First-principles data

At the HSE12s level, orthorhombic Cl3MnTl (001) (Pnma) (thickness t = 21.7 Å) shows a max. atomic spin moment ms of 4.630 μB. According to GAM, rhombohedral F6MoZn (R-3) has a max. atomic spin moment ms of 1.758 μB. At the PBEsol level, cubic Ba2HoNbO6 (Fm-3m) shows a max. atomic spin moment ms of 3.837 μB. At the HSE06 level, trigonal BaCo2F6 (11-20) (P-31m) (thickness t = 5.3 Å) shows a max. atomic spin moment ms of 2.653 μB. According to SCAN+rVV10, orthorhombic AsCrTe (100) (Pca21) (thickness t = 6.3 Å) has a max. atomic spin moment ms of 3.386 μB. At the PBEsol level, the (001) surface of Mg2CuAs2O8 (P-1) (12.4 Å film) shows a max. atomic spin moment ms of 0.618 μB. According to r2SCAN, tetragonal Al2Co2IrNiTi2 (P-4m2) has a max. atomic spin moment ms of 1.403 μB. At the LDA level, a Re substitutional on Mg in orthorhombic MgN2Si (12.5% Re-doped) (remark: doubtful: differences from other cells or methods may come from unequal k-meshes, smearings or other settings) shows a max. atomic spin moment ms of 0.641 μB. According to optB88-vdW, triclinic Br4Co3CrTe4 (P1) has a max. atomic spin moment ms of 3.044 μB. At the r2SCAN+rVV10 level, orthorhombic MnS4Y2 (Cmc21) (remark: not the ground state) shows a max. atomic spin moment ms of 4.470 μB. According to HLE16, cubic Cl6MnRb2 (Fm-3m) has a max. atomic spin moment ms of 3.755 μB. According to mBEEF, a neutral N vacancy (site 1 of 3) in orthorhombic LaN4NbSr2 (Pmn21) (32-atom supercell) (remark: doubtful: differences from other cells or methods may come from unequal k-meshes, smearings or other settings) has a max. atomic spin moment ms of 0.083 μB. At the r2SCAN+D3(BJ) level, the (100) surface of NaCuF3 (Pnma) (8.3 Å film) shows a max. atomic spin moment ms of 0.780 μB. At the TASK level, triclinic As2CoMg2O8 (P-1) shows a max. atomic spin moment ms of 2.708 μB. According to rev-vdW-DF2, a sheet of CoCrS2Br2 (P21/m) (1 layer) has a max. atomic spin moment ms of 2.826 μB. According to PBEsol, rhombohedral HoLiSe2 (R-3m) has a max. atomic spin moment ms of 3.787 μB.